Calculated properties

| formula | space group | functional | result |
|---|---|---|---|
| Ta16Ba13O48 | P4/mmm, #123 | DFT-r2SCAN | density 8.47 g/cm³; energy above competing phases 25 meV/atom; cohesive energy 6.96 eV/atom; states at Fermi level 0.20 per eV per atom |
| (2 -2 3)-oriented TcAl6CdAg8F32 surface | P-1, #2 | DFT-r2SCAN | surface energy 0.47 J/m² |
| BiMgCa | I4/mmm, #139 | r²SCAN+rVV10 | volume 27.9 Å³ per atom |
| Sn3Si2O25P6 | R-3, #148 | DFT-r2SCAN | hole self-trapping energy 0.94 eV; depth of the self-trapped hole's level 2.49 eV; depth of the level of a hole self-trapped on O 2.49 eV |
| ordered Mg0.25Zn0.75O | Cm, #8 | DD-RSH-CAM with spin-orbit coupling | calculated excess of the least direct gap over the band gap by DD-RSH-CAM 0.00 eV |
| Al3ScC3 | P6_3/mmc, #194 | r²SCANh | calculated band gap 0.79 eV |
| TlPt6Mg5 | P4/nmm, #129 | DFT-r2SCAN | density 12.36 g/cm³; energy above competing phases 47 meV/atom; cohesive energy 4.47 eV/atom; states at Fermi level 0.26 per eV per atom |
| URh6Sn | P4/mmm | DFT-r2SCAN | volume 15.5 Å³ per atom |